Computed values

CoNbP [P63/mmc, No. 194] / r2SCAN meta-GGA / formation energy from the elements -0.7 eV per atom
Al3B2P5O20 [C2, No. 5] / r2SCAN meta-GGA / atomic volume 13 Å^3/atom